DFT results

Fe5Pt2PdNi2 [P4/mmm], Co substituting for Pt, 25% Co substitution / DFT-PBEsol / density of states within about 0.4 eV of the Fermi level 0.878 states/eV per atom / spin polarisation near the Fermi level -41.27 % / net spin moment of the cell 32.97 μB / largest spin moment on one atom 2.773 μB
CaIn3 [P63/mmc], Na substituting for Ca, site fraction 1/6 / DFT-HSE06 / density of states within about 0.4 eV of the Fermi level 0.446 states/eV per atom
Mg5Ag6Al [C2/m], neutral antisite Mg on the Ag sublattice (next to 6 Ag, 2 Al and 6 Mg), simulation box of 24 atoms / WC / density of states within about 0.4 eV of the Fermi level 0.278 states/eV per atom
Fe13InGa2 [Amm2] / DFT-r2SCAN / density of states within about 0.4 eV of the Fermi level 0.527 states/eV per atom / spin polarisation near the Fermi level -42.01 % / largest spin moment on one atom 2.764 μB / energy of mixing from Fe13Ga3 and Fe13In3 in the Amm2 structure 16.14 meV/atom
Ca3Mg2Ag [P4/mmm], neutral Ca vacancy defect (13-fold site), simulation box of 24 atoms / DFT-HSE06 / density of states within about 0.4 eV of the Fermi level 0.618 states/eV per atom
Hf4RhAu [P4/mmm], Y substituting for Hf (13-fold site), site fraction 1/16 / HISS / density of states within about 0.4 eV of the Fermi level 0.417 states/eV per atom
WAs2 [C2/m], Ta substituting for W, 16.7% Ta substitution / DFT-HSE06 / density of states within about 0.4 eV of the Fermi level 0.330 states/eV per atom
Ga3PSb2 [P3m1] / LAK / density of states within about 0.4 eV of the Fermi level 0.035 states/eV per atom
Ti3Nb2Ru5 [P-1], Zr substituting for Nb, site fraction 1/6 / vdW-DF3-opt2 / density of states within about 0.4 eV of the Fermi level 0.686 states/eV per atom
Ge4Bi3InTe10 [Pm], neutral Bi vacancy (site 3 of 3), 36-atom cell / DFT-HSE06 / density of states within about 0.4 eV of the Fermi level 0.268 states/eV per atom
InSe [Pmmn], Pb substituting for In (6-fold site), site fraction 1/12 / DFT (LDA) / density of states within about 0.4 eV of the Fermi level 0.180 states/eV per atom
Pd3Ag2Al [C2/m], Tl substituting for Al, 1 in 6 / DFT-r2SCAN / density of states within about 0.4 eV of the Fermi level 0.255 states/eV per atom
La3Ga3Al [P-1] / DFT-HSE06 / density of states within about 0.4 eV of the Fermi level 0.547 states/eV per atom
Ta4W3Ir [Pmmm], Hf substituting for Ta (next to 8 W), 6.25% Hf substitution / optB88-vdW / density of states within about 0.4 eV of the Fermi level 0.551 states/eV per atom
PdCu4Sb [F-43m], neutral Cu vacancy defect, simulation box of 24 atoms / DFT-r2SCAN / density of states within about 0.4 eV of the Fermi level 0.418 states/eV per atom
YNi2Al3 [P6/mmm], neutral Y vacancy defect (6-fold site), simulation box of 36 atoms / r2SCAN+SOC / density of states within about 0.4 eV of the Fermi level 0.426 states/eV per atom